Relaxed structures from a DFT study of these cases:
- MoCl5 adsorbed on aminated monoclinic HfO2(001), with 3.8 bridging NH2 and 3.8 bridging OH per nm²
- the reaction MoCl5 → MoCl4* + Cl* on aminated monoclinic HfO2(001), with 3.8 bridging NH2 and 3.8 bridging OH per nm²
- the reaction O-H* + MoCl5 → O-MoCl4* + HCl on aminated monoclinic HfO2(001), with 3.8 bridging NH2 and 3.8 bridging OH per nm²
- the reaction N-H* + MoCl5 → N-MoCl4* + HCl on aminated monoclinic HfO2(001), with 3.8 bridging NH2 and 3.8 bridging OH per nm²

They can include metastable forms and reference structures, such as a clean host or a free molecule. Learned potentials proposed many of the starting structures, and made any amorphous part.

A slab (Cl5H24Hf32MoN8O64, net moment 1 μB), relaxed in r2SCAN+rVV10 with the first 40 atoms held:
134
Lattice="10.179 0 0 0 10.3684 0 0 0 32.5" pbc="T T F"
H 4.284 1.05 6.001
H 9.374 1.047 6
H 4.287 6.232 6
H 9.374 6.232 6.001
H 3.098 2.048 6.49
H 8.188 2.046 6.488
H 3.101 7.232 6.486
H 8.187 7.23 6.488
N 3.767 1.36 6.815
N 8.857 1.359 6.814
N 3.769 6.544 6.813
N 8.856 6.543 6.814
O 4.429 3.962 7.258
O 9.518 3.962 7.258
O 4.428 9.146 7.258
O 9.518 9.146 7.258
H 0.518 0.019 7.366
H 5.608 0.019 7.366
H 0.519 5.203 7.366
H 5.607 5.203 7.37
O 1.145 0.739 7.639
O 6.234 0.739 7.64
O 1.146 5.924 7.638
O 6.234 5.924 7.642
Hf 2.993 4.974 8.156
Hf 8.082 4.974 8.157
Hf 2.992 10.158 8.157
Hf 8.082 10.158 8.157
Hf 5.071 2.412 8.382
Hf 10.161 2.412 8.382
Hf 5.071 7.597 8.382
Hf 10.16 7.596 8.382
O 1.775 3.385 8.637
O 6.864 3.384 8.637
O 1.775 8.568 8.637
O 6.864 8.569 8.637
O 3.574 1.24 9.471
O 8.664 1.239 9.47
O 3.574 6.424 9.47
O 8.663 6.423 9.471
O 4.039 3.896 9.768
O 9.127 3.893 9.772
O 4.04 9.08 9.776
O 9.129 9.084 9.778
O 0.779 1.693 10.33
O 5.876 1.686 10.327
O 0.782 6.877 10.326
O 5.871 6.877 10.321
Hf 2.465 2.775 10.65
Hf 7.557 2.772 10.659
Hf 2.461 7.966 10.661
Hf 7.55 7.965 10.655
Hf 4.708 0.216 11.111
Hf 9.793 0.223 11.12
Hf 4.691 5.412 11.1
Hf 9.787 5.405 11.103
O 1.317 4.296 11.361
O 6.408 4.301 11.352
O 1.328 9.496 11.367
O 6.416 9.483 11.381
O 3.132 1.331 12.046
O 3.126 6.52 12.044
O 8.218 6.524 12.035
O 8.21 1.333 12.083
O 3.616 3.841 12.314
O 8.708 3.837 12.33
O 3.633 9.027 12.339
O 8.717 9.036 12.336
O 0.344 0.866 13.024
O 5.439 0.865 13.009
O 0.336 6.049 12.999
O 5.435 6.059 12.99
Hf 7.145 4.959 13.235
Hf 2.052 4.947 13.259
Hf 2.075 10.132 13.29
Hf 7.151 10.131 13.301
Hf 4.258 2.38 13.693
Hf 9.363 2.38 13.74
Hf 4.293 7.585 13.727
Hf 9.398 7.605 13.699
O 0.849 3.494 14.041
O 5.967 3.477 14.009
O 0.941 8.609 13.987
O 6.017 8.619 14.022
O 2.704 1.285 14.613
O 2.718 6.454 14.601
O 7.828 6.453 14.583
O 7.746 1.261 14.721
O 3.169 3.93 14.879
O 8.238 3.936 14.902
O 3.222 9.134 14.932
O 8.324 9.126 14.928
O 4.964 1.812 15.662
O 9.999 1.83 15.71
O 4.993 6.937 15.715
O 10.069 6.968 15.709
Hf 6.685 2.805 15.909
Hf 1.647 2.749 15.984
Hf 1.714 7.927 15.964
Hf 6.793 7.896 15.954
Hf 3.736 5.371 16.22
Hf 8.873 5.408 16.159
Hf 3.749 0.249 16.328
Hf 8.861 0.211 16.329
O 0.511 9.609 16.534
O 5.604 9.513 16.586
O 5.626 4.451 16.653
O 0.471 4.433 16.763
H 1.116 10.332 16.886
H 6.244 5.157 16.986
O 2.172 1.178 17.075
H 1.114 5.137 17.052
O 7.454 6.332 17.121
O 2.303 6.378 17.119
O 7.292 1.293 17.306
H 5.993 9.999 17.326
N 2.968 3.781 17.523
N 8.012 8.943 17.549
N 2.904 8.988 17.568
N 8.025 3.677 17.69
H 8.996 3.394 17.837
H 8.741 8.293 17.829
H 3.641 3.093 17.859
H 3.571 8.322 17.94
H 7.833 4.449 18.327
H 2.468 4.08 18.354
H 7.55 9.178 18.425
H 2.38 9.33 18.367
Cl 4.758 1.108 18.675
Cl 9.639 1.111 18.691
Mo 7.292 2.018 19.109
Cl 5.855 3.683 19.832
Cl 7.103 0.204 20.495
Cl 8.68 3.138 20.645

A slab (Cl5H24Hf32MoN8O64, net moment 1 μB), relaxed in r2SCAN+rVV10 with the first 40 atoms held:
134
Lattice="10.179 0 0 0 10.3684 0 0 0 32.5" pbc="T T F"
H 4.284 1.05 6.001
H 9.374 1.047 6
H 4.287 6.232 6
H 9.374 6.232 6.001
H 3.098 2.048 6.49
H 8.188 2.046 6.488
H 3.101 7.232 6.486
H 8.187 7.23 6.488
N 3.767 1.36 6.815
N 8.857 1.359 6.814
N 3.769 6.544 6.813
N 8.856 6.543 6.814
O 4.429 3.962 7.258
O 9.518 3.962 7.258
O 4.428 9.146 7.258
O 9.518 9.146 7.258
H 0.518 0.019 7.366
H 5.608 0.019 7.366
H 0.519 5.203 7.366
H 5.607 5.203 7.37
O 1.145 0.739 7.639
O 6.234 0.739 7.64
O 1.146 5.924 7.638
O 6.234 5.924 7.642
Hf 2.993 4.974 8.156
Hf 8.082 4.974 8.157
Hf 2.992 10.158 8.157
Hf 8.082 10.158 8.157
Hf 5.071 2.412 8.382
Hf 10.161 2.412 8.382
Hf 5.071 7.597 8.382
Hf 10.16 7.596 8.382
O 1.775 3.385 8.637
O 6.864 3.384 8.637
O 1.775 8.568 8.637
O 6.864 8.569 8.637
O 3.574 1.24 9.471
O 8.664 1.239 9.47
O 3.574 6.424 9.47
O 8.663 6.423 9.471
O 4.04 3.894 9.767
O 9.128 3.894 9.763
O 4.042 9.081 9.777
O 9.126 9.086 9.778
O 0.772 1.701 10.342
O 5.883 1.673 10.321
O 0.778 6.887 10.334
O 5.876 6.867 10.31
Hf 2.466 2.775 10.652
Hf 7.56 2.768 10.654
Hf 2.461 7.968 10.662
Hf 7.549 7.964 10.653
Hf 4.707 0.218 11.116
Hf 9.792 0.22 11.126
Hf 4.689 5.413 11.097
Hf 9.791 5.4 11.097
O 1.331 4.311 11.347
O 6.395 4.282 11.357
O 1.331 9.507 11.357
O 6.404 9.468 11.402
O 3.121 6.515 12.044
O 8.22 6.516 12.023
O 3.13 1.33 12.052
O 8.203 1.331 12.102
O 3.62 3.836 12.319
O 8.712 3.823 12.297
O 3.629 9.028 12.341
O 8.71 9.027 12.328
O 0.325 0.839 13.044
O 5.451 0.896 13.008
O 0.318 6.021 13.016
O 5.45 6.088 12.962
Hf 7.154 4.968 13.214
Hf 2.048 4.943 13.258
Hf 2.07 10.132 13.288
Hf 7.153 10.137 13.304
Hf 4.251 2.38 13.707
Hf 9.36 2.387 13.744
Hf 4.285 7.572 13.726
Hf 9.404 7.607 13.7
O 0.876 3.438 13.995
O 0.962 8.584 13.96
O 5.928 3.523 14.056
O 5.976 8.676 14.064
O 2.713 1.271 14.62
O 2.705 6.449 14.599
O 7.82 6.476 14.557
O 7.726 1.274 14.783
O 8.243 3.956 14.804
O 3.168 3.924 14.882
O 3.217 9.131 14.94
O 8.325 9.164 14.897
O 4.967 1.772 15.718
O 5.002 6.886 15.66
O 10.055 7.023 15.734
O 9.986 1.856 15.755
Hf 6.677 2.833 15.9
Hf 6.792 7.876 15.926
Hf 1.657 2.751 15.974
Hf 1.699 7.931 15.961
Hf 8.861 5.379 16.146
Hf 3.742 5.366 16.221
Hf 3.749 0.207 16.329
Hf 8.849 0.215 16.346
O 0.519 9.681 16.458
O 0.548 4.485 16.629
O 5.603 4.428 16.732
O 5.531 9.398 16.734
H 1.131 0.038 16.809
H 1.165 5.194 16.95
H 6.248 5.151 17.009
O 2.191 1.177 17.08
O 7.392 6.302 17.073
O 2.338 6.409 17.123
N 8.158 3.716 17.354
H 8.969 8.189 17.366
N 8.176 8.825 17.415
O 7.131 1.217 17.483
N 2.946 3.787 17.53
H 8.916 3.08 17.585
N 2.837 9.006 17.601
H 5.695 9.424 17.694
H 3.625 3.124 17.892
H 3.435 8.311 18.032
H 7.74 3.977 18.24
H 2.421 4.102 18.339
H 7.893 8.801 18.387
H 2.273 9.395 18.35
Cl 9.413 0.965 18.891
Cl 4.5 1.19 18.923
Mo 6.864 1.158 19.303
Cl 6.327 9.277 19.806
Cl 6.461 3.345 19.94
Cl 7.737 1.037 21.458

A slab (Cl5H24Hf32MoN8O64, net moment 1 μB), relaxed in r2SCAN+rVV10 with the first 40 atoms held:
134
Lattice="10.179 0 0 0 10.3684 0 0 0 32.5" pbc="T T F"
H 4.284 1.05 6.001
H 9.374 1.047 6
H 4.287 6.232 6
H 9.374 6.232 6.001
H 3.098 2.048 6.49
H 8.188 2.046 6.488
H 3.101 7.232 6.486
H 8.187 7.23 6.488
N 3.767 1.36 6.815
N 8.857 1.359 6.814
N 3.769 6.544 6.813
N 8.856 6.543 6.814
O 4.429 3.962 7.258
O 9.518 3.962 7.258
O 4.428 9.146 7.258
O 9.518 9.146 7.258
H 0.518 0.019 7.366
H 5.608 0.019 7.366
H 0.519 5.203 7.366
H 5.607 5.203 7.37
O 1.145 0.739 7.639
O 6.234 0.739 7.64
O 1.146 5.924 7.638
O 6.234 5.924 7.642
Hf 2.993 4.974 8.156
Hf 8.082 4.974 8.157
Hf 2.992 10.158 8.157
Hf 8.082 10.158 8.157
Hf 5.071 2.412 8.382
Hf 10.161 2.412 8.382
Hf 5.071 7.597 8.382
Hf 10.16 7.596 8.382
O 1.775 3.385 8.637
O 6.864 3.384 8.637
O 1.775 8.568 8.637
O 6.864 8.569 8.637
O 3.574 1.24 9.471
O 8.664 1.239 9.47
O 3.574 6.424 9.47
O 8.663 6.423 9.471
O 4.043 3.896 9.774
O 9.124 3.897 9.792
O 4.038 9.076 9.77
O 9.126 9.079 9.772
O 0.782 1.695 10.323
O 5.879 1.683 10.311
O 0.778 6.877 10.333
O 5.88 6.866 10.316
Hf 2.456 2.789 10.652
Hf 7.546 2.779 10.665
Hf 2.465 7.958 10.655
Hf 7.557 7.954 10.654
Hf 4.695 0.224 11.097
Hf 9.784 0.227 11.101
Hf 4.711 5.406 11.108
Hf 9.794 5.408 11.127
O 1.323 4.312 11.369
O 6.424 4.306 11.382
O 1.319 9.486 11.356
O 6.397 9.462 11.367
O 3.123 1.339 12.039
O 8.224 1.344 12.039
O 3.141 6.519 12.049
O 8.211 6.521 12.082
O 3.62 3.852 12.327
O 3.623 9.029 12.328
O 8.707 9.025 12.324
O 8.717 3.861 12.39
O 0.338 0.87 12.996
O 5.449 0.897 12.958
O 0.347 6.055 13.023
O 5.462 6.079 12.992
Hf 7.143 10.127 13.246
Hf 2.079 4.966 13.292
Hf 7.156 4.967 13.307
Hf 2.042 10.114 13.26
Hf 4.24 2.375 13.678
Hf 9.42 2.406 13.733
Hf 4.287 7.57 13.72
Hf 9.362 7.581 13.733
O 0.939 3.453 14.003
O 5.96 3.474 13.989
O 0.878 8.641 14.014
O 5.956 8.702 14.081
O 2.689 1.258 14.593
O 7.809 1.259 14.583
O 2.734 6.46 14.622
O 7.775 6.461 14.71
O 3.238 3.94 14.94
O 3.167 9.096 14.894
O 8.27 9.132 14.9
O 8.265 3.938 15.037
O 4.994 1.656 15.597
O 10.096 1.805 15.703
O 5.008 6.957 15.684
O 10.029 7 15.705
Hf 6.693 2.667 15.824
Hf 1.716 2.766 15.981
Hf 1.665 7.919 15.982
Hf 6.749 7.979 15.991
Hf 3.713 0.166 16.221
Hf 8.843 0.258 16.221
Hf 3.805 5.412 16.341
Hf 8.89 5.435 16.336
O 0.541 4.439 16.579
O 0.503 9.646 16.648
O 5.612 4.178 16.732
O 5.585 9.621 16.744
H 1.149 5.148 16.938
H 1.122 10.342 16.982
O 2.346 1.23 17.131
O 2.254 6.363 17.089
O 7.52 1.448 17.151
H 6.167 10.286 17.154
O 7.342 6.41 17.283
N 2.929 8.971 17.548
N 8.041 9.071 17.514
N 2.929 3.817 17.607
H 5.605 4.083 17.711
H 8.768 8.427 17.824
H 3.606 8.304 17.908
H 3.526 3.108 18.017
N 8.311 4.174 18.112
H 7.801 3.295 18.19
H 2.404 4.205 18.385
H 2.402 9.286 18.355
H 7.546 9.31 18.368
H 9.179 3.982 18.608
Cl 4.873 6.412 18.717
Cl 9.694 6.486 18.773
Mo 7.259 5.737 19.213
Cl 5.927 3.801 19.729
Cl 7.118 7.806 20.255
Cl 8.333 4.983 21.119

A slab (Cl5H24Hf32MoN8O64, net moment 1 μB), relaxed in r2SCAN+rVV10 with the first 40 atoms held:
134
Lattice="10.179 0 0 0 10.3684 0 0 0 32.5" pbc="T T F"
H 4.284 1.05 6.001
H 9.374 1.047 6
H 4.287 6.232 6
H 9.374 6.232 6.001
H 3.098 2.048 6.49
H 8.188 2.046 6.488
H 3.101 7.232 6.486
H 8.187 7.23 6.488
N 3.767 1.36 6.815
N 8.857 1.359 6.814
N 3.769 6.544 6.813
N 8.856 6.543 6.814
O 4.429 3.962 7.258
O 9.518 3.962 7.258
O 4.428 9.146 7.258
O 9.518 9.146 7.258
H 0.518 0.019 7.366
H 5.608 0.019 7.366
H 0.519 5.203 7.366
H 5.607 5.203 7.37
O 1.145 0.739 7.639
O 6.234 0.739 7.64
O 1.146 5.924 7.638
O 6.234 5.924 7.642
Hf 2.993 4.974 8.156
Hf 8.082 4.974 8.157
Hf 2.992 10.158 8.157
Hf 8.082 10.158 8.157
Hf 5.071 2.412 8.382
Hf 10.161 2.412 8.382
Hf 5.071 7.597 8.382
Hf 10.16 7.596 8.382
O 1.775 3.385 8.637
O 6.864 3.384 8.637
O 1.775 8.568 8.637
O 6.864 8.569 8.637
O 3.574 1.24 9.471
O 8.664 1.239 9.47
O 3.574 6.424 9.47
O 8.663 6.423 9.471
O 4.035 3.897 9.791
O 9.134 3.9 9.772
O 4.038 9.079 9.769
O 9.128 9.075 9.768
O 0.783 1.696 10.323
O 5.873 1.695 10.319
O 0.781 6.878 10.331
O 5.868 6.876 10.333
Hf 7.547 2.79 10.648
Hf 2.455 2.787 10.671
Hf 2.468 7.956 10.653
Hf 7.556 7.954 10.655
Hf 4.694 0.228 11.096
Hf 9.792 0.215 11.092
Hf 4.699 5.408 11.122
Hf 9.804 5.402 11.118
O 1.345 4.326 11.375
O 6.414 4.319 11.361
O 1.325 9.48 11.353
O 6.408 9.481 11.351
O 3.128 1.342 12.044
O 8.217 1.334 12.024
O 3.125 6.52 12.068
O 8.227 6.519 12.064
O 8.708 3.846 12.313
O 3.625 9.021 12.324
O 8.712 9.019 12.328
O 3.63 3.862 12.392
O 0.345 0.861 12.974
O 5.427 0.868 12.978
O 0.351 6.049 13.037
O 5.438 6.064 13.025
Hf 7.136 10.128 13.247
Hf 2.088 4.979 13.324
Hf 7.153 4.962 13.282
Hf 2.062 10.137 13.252
Hf 4.309 2.388 13.738
Hf 9.342 2.367 13.656
Hf 4.271 7.584 13.728
Hf 9.365 7.571 13.732
O 0.902 3.442 13.951
O 6.026 3.435 13.976
O 0.877 8.669 14.043
O 5.978 8.655 14.041
O 7.799 1.244 14.567
O 2.692 1.265 14.599
O 7.811 6.447 14.666
O 2.736 6.487 14.663
O 8.326 3.914 14.885
O 8.266 9.106 14.894
O 3.192 9.15 14.894
O 3.178 3.959 15.061
O 5.017 1.726 15.649
O 10.055 1.742 15.631
O 4.986 7.014 15.752
O 10.071 6.992 15.753
Hf 1.559 2.784 15.866
Hf 1.679 7.976 15.942
Hf 6.767 7.982 15.95
Hf 6.752 2.813 15.984
Hf 8.804 0.225 16.203
Hf 3.726 0.277 16.232
Hf 9.007 5.264 16.236
Hf 3.985 5.368 16.404
O 5.593 4.313 16.543
O 0.585 4.35 16.673
O 5.593 9.642 16.664
O 0.52 9.66 16.696
H 6.202 10.359 16.977
O 7.43 1.257 17.123
H 1.516 5.672 17.09
H 1.098 10.337 17.096
O 2.435 1.491 17.161
O 2.197 6.388 17.185
O 7.55 6.432 17.187
N 2.952 9.012 17.523
N 8.034 9.018 17.54
N 8.112 3.861 17.599
H 3.686 8.375 17.825
H 6.984 6.115 17.906
H 8.71 8.342 17.873
H 3.306 3.029 18.002
H 8.714 3.148 17.995
N 3.166 4.033 18.162
H 7.448 4.099 18.327
H 2.161 4.189 18.255
H 2.433 9.221 18.371
H 7.525 9.347 18.353
Cl 4.912 6.307 18.813
Cl 5.458 2.78 19.433
Mo 3.847 4.337 20.112
Cl 1.983 5.664 20.385
Cl 2.757 2.647 21.151
Cl 5.125 5.203 21.751

A slab (Cl5H24Hf32MoN8O64, net moment 1 μB), relaxed in r2SCAN+rVV10 with the first 40 atoms held:
134
Lattice="10.179 0 0 0 10.3684 0 0 0 32.5" pbc="T T F"
H 4.284 1.05 6.001
H 9.374 1.047 6
H 4.287 6.232 6
H 9.374 6.232 6.001
H 3.098 2.048 6.49
H 8.188 2.046 6.488
H 3.101 7.232 6.486
H 8.187 7.23 6.488
N 3.767 1.36 6.815
N 8.857 1.359 6.814
N 3.769 6.544 6.813
N 8.856 6.543 6.814
O 4.429 3.962 7.258
O 9.518 3.962 7.258
O 4.428 9.146 7.258
O 9.518 9.146 7.258
H 0.518 0.019 7.366
H 5.608 0.019 7.366
H 0.519 5.203 7.366
H 5.607 5.203 7.37
O 1.145 0.739 7.639
O 6.234 0.739 7.64
O 1.146 5.924 7.638
O 6.234 5.924 7.642
Hf 2.993 4.974 8.156
Hf 8.082 4.974 8.157
Hf 2.992 10.158 8.157
Hf 8.082 10.158 8.157
Hf 5.071 2.412 8.382
Hf 10.161 2.412 8.382
Hf 5.071 7.597 8.382
Hf 10.16 7.596 8.382
O 1.775 3.385 8.637
O 6.864 3.384 8.637
O 1.775 8.568 8.637
O 6.864 8.569 8.637
O 3.574 1.24 9.471
O 8.664 1.239 9.47
O 3.574 6.424 9.47
O 8.663 6.423 9.471
O 4.039 3.9 9.778
O 9.13 3.895 9.776
O 4.037 9.079 9.773
O 9.129 9.08 9.768
O 0.783 1.691 10.321
O 5.872 1.693 10.327
O 0.787 6.87 10.327
O 5.868 6.878 10.332
Hf 2.461 2.781 10.654
Hf 7.55 2.782 10.66
Hf 2.467 7.956 10.659
Hf 7.554 7.959 10.65
Hf 4.698 0.222 11.103
Hf 9.781 0.227 11.1
Hf 4.704 5.407 11.12
Hf 9.798 5.4 11.111
O 1.326 4.298 11.382
O 6.418 4.312 11.367
O 1.318 9.485 11.352
O 6.406 9.481 11.361
O 3.128 1.34 12.036
O 8.215 1.336 12.044
O 8.222 6.516 12.046
O 3.121 6.517 12.084
O 8.723 3.844 12.339
O 3.628 3.852 12.336
O 3.618 9.022 12.331
O 8.706 9.026 12.315
O 0.345 0.875 12.99
O 5.425 0.865 13
O 0.35 6.05 13.009
O 5.433 6.05 13.025
Hf 2.056 10.143 13.235
Hf 2.061 4.947 13.301
Hf 7.164 4.948 13.29
Hf 7.141 10.132 13.258
Hf 4.309 2.421 13.699
Hf 9.383 2.401 13.726
Hf 4.274 7.564 13.74
Hf 9.347 7.565 13.693
O 0.928 3.434 14.022
O 6.031 3.425 13.987
O 0.877 8.662 14.01
O 5.939 8.678 14.042
O 2.739 1.269 14.584
O 7.807 1.27 14.601
O 7.794 6.469 14.614
O 2.657 6.445 14.721
O 3.235 3.941 14.928
O 8.312 3.95 14.932
O 3.149 9.121 14.902
O 8.258 9.114 14.88
O 4.98 1.784 15.71
O 10.082 1.753 15.716
O 4.909 7.015 15.711
O 10.054 6.997 15.663
Hf 1.596 7.99 15.908
Hf 1.704 2.712 15.953
Hf 6.803 2.743 15.964
Hf 6.737 7.933 15.984
Hf 3.783 0.224 16.159
Hf 8.825 0.187 16.219
Hf 3.772 5.395 16.328
Hf 8.838 5.434 16.328
O 5.6 4.425 16.534
O 0.515 4.33 16.585
O 0.537 9.635 16.654
O 5.56 9.617 16.764
H 6.206 5.148 16.884
H 1.154 10.343 16.985
O 2.365 1.148 17.121
O 7.392 1.194 17.119
O 7.261 6.362 17.075
H 6.203 10.321 17.052
H 0.908 4.82 17.32
O 2.201 6.479 17.307
N 2.921 3.76 17.55
N 8.058 8.966 17.523
N 7.994 3.804 17.568
N 2.936 8.861 17.691
H 3.65 3.109 17.829
H 3.907 8.58 17.837
H 8.662 3.138 17.94
H 8.73 8.277 17.859
H 2.743 9.634 18.326
H 2.459 3.994 18.425
H 7.47 4.145 18.367
H 7.557 9.265 18.354
Cl 4.549 6.295 18.692
Cl 9.848 6.291 18.676
Mo 2.203 7.202 19.109
Cl 0.766 8.866 19.83
Cl 2.014 5.392 20.499
Cl 3.59 8.321 20.645

A slab (Cl5H24Hf32MoN8O64, net moment 1 μB), relaxed in r2SCAN+rVV10 with the first 40 atoms held:
134
Lattice="10.179 0 0 0 10.3684 0 0 0 32.5" pbc="T T F"
H 4.284 1.05 6.001
H 9.374 1.047 6
H 4.287 6.232 6
H 9.374 6.232 6.001
H 3.098 2.048 6.49
H 8.188 2.046 6.488
H 3.101 7.232 6.486
H 8.187 7.23 6.488
N 3.767 1.36 6.815
N 8.857 1.359 6.814
N 3.769 6.544 6.813
N 8.856 6.543 6.814
O 4.429 3.962 7.258
O 9.518 3.962 7.258
O 4.428 9.146 7.258
O 9.518 9.146 7.258
H 0.518 0.019 7.366
H 5.608 0.019 7.366
H 0.519 5.203 7.366
H 5.607 5.203 7.37
O 1.145 0.739 7.639
O 6.234 0.739 7.64
O 1.146 5.924 7.638
O 6.234 5.924 7.642
Hf 2.993 4.974 8.156
Hf 8.082 4.974 8.157
Hf 2.992 10.158 8.157
Hf 8.082 10.158 8.157
Hf 5.071 2.412 8.382
Hf 10.161 2.412 8.382
Hf 5.071 7.597 8.382
Hf 10.16 7.596 8.382
O 1.775 3.385 8.637
O 6.864 3.384 8.637
O 1.775 8.568 8.637
O 6.864 8.569 8.637
O 3.574 1.24 9.471
O 8.664 1.239 9.47
O 3.574 6.424 9.47
O 8.663 6.423 9.471
O 4.041 3.896 9.765
O 9.127 3.893 9.766
O 4.041 9.078 9.774
O 9.127 9.087 9.777
O 0.773 1.695 10.34
O 5.884 1.677 10.32
O 0.78 6.88 10.329
O 5.874 6.873 10.317
Hf 2.463 2.777 10.645
Hf 7.56 2.771 10.661
Hf 2.46 7.966 10.659
Hf 7.553 7.964 10.656
Hf 4.711 0.215 11.108
Hf 9.784 0.221 11.13
Hf 4.69 5.414 11.099
Hf 9.789 5.398 11.098
O 1.322 4.303 11.353
O 6.403 4.291 11.353
O 1.318 9.497 11.363
O 6.411 9.471 11.4
O 3.13 1.33 12.038
O 3.122 6.518 12.044
O 8.223 6.514 12.027
O 8.195 1.334 12.123
O 3.613 3.848 12.304
O 8.718 3.821 12.311
O 3.625 9.03 12.332
O 8.712 9.025 12.326
O 0.316 0.845 13.044
O 5.454 0.89 12.988
O 0.333 6.033 13.007
O 5.447 6.083 12.98
Hf 7.16 4.965 13.221
Hf 2.048 4.94 13.259
Hf 2.061 10.134 13.279
Hf 7.155 10.144 13.307
Hf 4.248 2.378 13.671
Hf 4.29 7.583 13.72
Hf 9.408 7.595 13.704
Hf 9.36 2.387 13.782
O 0.867 3.45 14.016
O 5.935 3.517 14.023
O 0.939 8.619 14.007
O 5.982 8.677 14.055
O 2.694 1.276 14.596
O 2.706 6.459 14.598
O 7.825 6.47 14.569
O 8.242 3.947 14.825
O 7.726 1.262 14.87
O 3.173 3.929 14.875
O 3.219 9.138 14.914
O 8.333 9.133 14.868
O 4.955 1.763 15.589
O 4.956 6.987 15.708
O 10.073 6.999 15.74
O 10.058 1.795 15.766
Hf 6.608 2.863 15.912
Hf 6.798 7.885 15.93
Hf 1.7 2.734 15.984
Hf 1.725 7.926 15.983
Hf 3.734 5.389 16.213
Hf 8.859 5.357 16.169
Hf 8.945 0.11 16.306
Hf 3.819 0.191 16.264
O 5.612 4.538 16.602
O 0.617 9.667 16.602
O 0.538 4.445 16.653
O 5.723 9.581 16.691
H 1.25 0.037 16.899
H 6.28 5.254 16.914
H 1.146 5.157 16.982
O 2.325 1.175 17.102
O 7.366 6.286 17.067
O 2.32 6.408 17.138
N 8.092 3.683 17.362
H 8.993 8.036 17.42
N 8.258 8.734 17.4
N 2.971 3.801 17.529
H 8.857 3.053 17.58
N 3.027 8.993 17.582
H 5.897 9.668 17.657
H 3.657 3.144 17.894
H 3.655 8.284 17.943
O 8.212 0.898 18.058
H 7.684 3.912 18.263
H 2.447 4.117 18.339
Cl 5.668 2.014 18.355
H 7.907 8.782 18.353
H 2.505 9.33 18.384
Cl 6.241 9.416 19.725
Mo 7.679 1.013 19.782
Cl 9.01 2.878 20.231
Cl 9.253 10.078 20.768
Cl 6.322 1.7 21.494

A slab (H24Hf32N8O64), relaxed in r2SCAN+rVV10 with the first 40 atoms held:
128
Lattice="10.179 0 0 0 10.3684 0 0 0 32.5" pbc="T T F"
H 4.284 1.05 6.001
H 9.374 1.047 6
H 4.287 6.232 6
H 9.374 6.232 6.001
H 3.098 2.048 6.49
H 8.188 2.046 6.488
H 3.101 7.232 6.486
H 8.187 7.23 6.488
N 3.767 1.36 6.815
N 8.857 1.359 6.814
N 3.769 6.544 6.813
N 8.856 6.543 6.814
O 4.429 3.962 7.258
O 9.518 3.962 7.258
O 4.428 9.146 7.258
O 9.518 9.146 7.258
H 0.518 0.019 7.366
H 5.608 0.019 7.366
H 0.519 5.203 7.366
H 5.607 5.203 7.37
O 1.145 0.739 7.639
O 6.234 0.739 7.64
O 1.146 5.924 7.638
O 6.234 5.924 7.642
Hf 2.993 4.974 8.156
Hf 8.082 4.974 8.157
Hf 2.992 10.158 8.157
Hf 8.082 10.158 8.157
Hf 5.071 2.412 8.382
Hf 10.161 2.412 8.382
Hf 5.071 7.597 8.382
Hf 10.16 7.596 8.382
O 1.775 3.385 8.637
O 6.864 3.384 8.637
O 1.775 8.568 8.637
O 6.864 8.569 8.637
O 3.574 1.24 9.471
O 8.664 1.239 9.47
O 3.574 6.424 9.47
O 8.663 6.423 9.471
O 4.038 3.898 9.775
O 9.128 3.897 9.775
O 4.038 9.082 9.775
O 9.128 9.081 9.775
O 0.783 1.689 10.327
O 5.872 1.689 10.327
O 0.782 6.873 10.327
O 5.872 6.874 10.328
Hf 2.464 2.776 10.657
Hf 7.553 2.776 10.657
Hf 2.464 7.96 10.657
Hf 7.553 7.96 10.657
Hf 4.698 0.223 11.11
Hf 9.787 0.223 11.11
Hf 4.698 5.408 11.11
Hf 9.787 5.407 11.11
O 1.319 4.298 11.371
O 6.409 4.298 11.37
O 1.319 9.483 11.37
O 6.409 9.483 11.37
O 3.128 1.333 12.047
O 8.217 1.333 12.046
O 3.128 6.517 12.046
O 8.217 6.517 12.046
O 3.624 3.84 12.332
O 8.714 3.84 12.332
O 3.624 9.024 12.332
O 8.714 9.024 12.332
O 0.341 0.871 13.014
O 5.43 0.871 13.014
O 0.34 6.055 13.014
O 5.43 6.055 13.014
Hf 2.056 4.949 13.269
Hf 7.146 4.949 13.269
Hf 2.057 10.134 13.269
Hf 7.146 10.133 13.269
Hf 4.288 2.403 13.722
Hf 9.377 2.402 13.722
Hf 4.288 7.586 13.722
Hf 9.377 7.587 13.722
O 0.892 3.469 14.036
O 5.981 3.469 14.036
O 0.892 8.653 14.036
O 5.981 8.653 14.036
O 2.71 1.278 14.612
O 7.799 1.278 14.611
O 2.71 6.462 14.611
O 7.799 6.462 14.611
O 3.187 3.94 14.903
O 8.277 3.94 14.903
O 3.187 9.124 14.903
O 8.277 9.124 14.902
O 4.962 1.817 15.755
O 10.052 1.817 15.754
O 4.962 7.002 15.755
O 10.051 7.002 15.755
Hf 1.679 2.758 15.988
Hf 6.769 2.759 15.988
Hf 1.679 7.943 15.988
Hf 6.769 7.942 15.988
Hf 3.752 0.213 16.227
Hf 8.841 0.214 16.227
Hf 3.751 5.398 16.227
Hf 8.841 5.397 16.228
O 0.525 4.453 16.692
O 5.614 4.452 16.693
O 0.525 9.637 16.693
O 5.614 9.636 16.693
H 1.146 5.171 16.987
H 6.236 5.171 16.987
H 1.146 10.355 16.987
H 6.235 10.354 16.988
O 2.315 1.225 17.139
O 7.405 1.225 17.139
O 2.316 6.409 17.139
O 7.404 6.408 17.139
N 2.982 3.823 17.559
N 8.072 3.823 17.559
N 2.983 9.007 17.559
N 8.073 9.005 17.557
H 3.647 3.13 17.882
H 8.736 3.129 17.882
H 3.647 8.314 17.882
H 8.741 8.313 17.875
H 2.461 4.128 18.373
H 7.551 4.128 18.373
H 2.462 9.313 18.373
H 7.557 9.308 18.375
